DFT results

| crystal | system | functional | remark | per-cell infrared absorption intensity for light polarized normal to the surface [km/mol] |
|---|---|---|---|---|
| α-cristobalite SiO2(101) with 4.9 single silanols per nm² | band of the Si-O stretch of OH bonded to Si (mixed with the bend of OH bonded to Si; motion of the slab's own bonds; the higher in wavenumber of 2 such; 4 modes per cell) at the reacting site after the step O-H* + Si(nPr)(OMe)3 → O-Si(nPr)(OMe)2* + MeOH, 1.6 nm² cell | PBEsol | not checked against measurements; the product may have lower forms | 150 |